- W monomer at an A step (square microfacet) on Os(0001): transition-state theory on RPBE with r2SCAN+rVV10's prefactor (remark: the same calculation in r2SCAN+rVV10 missed its lab check on barriers) rate per path of descending the step by a hop (25 °C) 7.4e-09 s⁻¹, rate per path of descending the step by a hop (100 °C) 0.00010 s⁻¹, rate per path of descending the step by a hop (250 °C) 5.7 s⁻¹, rate per path of descending the step by a hop (400 °C) 2400 s⁻¹
- a single Pd adatom at an A step (with a square microfacet) of Al(111): transition-state theory on r2SCAN+rVV10 (remark: this method missed its lab check on barriers; the adatom is metastable, as it's lower once it enters or rearranges the surface) rate per path of descending the step by a hop (25 °C) 5.4 s⁻¹, rate per path of descending the step by a hop (100 °C) 1200 s⁻¹, rate per path of descending the step by a hop (250 °C) 590000 s⁻¹, rate per path of descending the step by a hop (400 °C) 1.8e+07 s⁻¹
- Sb monomer at an A step (square microfacet) on Zn(0001): transition-state theory on RPBE with r2SCAN+rVV10's prefactor (remark: the same calculation in r2SCAN+rVV10 missed its lab check on barriers) rate per path of descending the step by a hop (25 °C) 8.4e+10 s⁻¹
- a single Al adatom at an A step (with a square microfacet) of Pd(111): transition-state theory on r2SCAN+rVV10 with PBEsol's prefactor (remark: this method missed its lab check on barriers; the adatom is metastable, as it's lower once it enters or rearranges the surface; the slab's magnetism may be an artefact) rate per path of descending the step by a hop (25 °C) 260 s⁻¹, rate per path of descending the step by a hop (100 °C) 30000 s⁻¹, rate per path of descending the step by a hop (250 °C) 6.8e+06 s⁻¹, rate per path of descending the step by a hop (400 °C) 1.4e+08 s⁻¹
- a single Bi adatom at a close-packed step of Ir(100): transition-state theory on r2SCAN+rVV10 (remark: this method missed its lab check on barriers) rate per path of descending the step by a hop (25 °C) 3.8e-10 s⁻¹, rate per path of descending the step by a hop (100 °C) 8.7e-06 s⁻¹, rate per path of descending the step by a hop (250 °C) 0.80 s⁻¹, rate per path of descending the step by a hop (400 °C) 450 s⁻¹
- isolated Mn adatom at the B-type step (triangular microfacet) on Ag(111): transition-state theory on PBEsol with r2SCAN+rVV10's prefactor (remark: the same calculation in r2SCAN+rVV10 missed its lab check on barriers) rate per path of descending the step by a hop (25 °C) 26000 s⁻¹, rate per path of descending the step by a hop (100 °C) 990000 s⁻¹, rate per path of descending the step by a hop (250 °C) 6.3e+07 s⁻¹, rate per path of descending the step by a hop (400 °C) 6.3e+08 s⁻¹
- Mo monomer at an A step (square microfacet) on Zr(0001): transition-state theory on PBEsol (remark: the same calculation in r2SCAN+rVV10 missed its lab check on barriers; the prefactor is assumed, and may be tenfold off; only a scale, as the barrier is under 3 kT) rate per path of descending the step by a hop (25 °C) 2.3e+11 s⁻¹, rate per path of descending the step by a hop (100 °C) 4e+11 s⁻¹, rate per path of descending the step by a hop (250 °C) 7.7e+11 s⁻¹, rate per path of descending the step by a hop (400 °C) 1.1e+12 s⁻¹
- isolated Cu adatom at the B-type step (triangular microfacet) on Ti(0001): transition-state theory on PBEsol (remark: the same calculation in r2SCAN+rVV10 missed its lab check on barriers) rate per path of descending the step by a hop (25 °C) 0.0024 s⁻¹, rate per path of descending the step by a hop (100 °C) 2.4 s⁻¹, rate per path of descending the step by a hop (250 °C) 6300 s⁻¹, rate per path of descending the step by a hop (400 °C) 500000 s⁻¹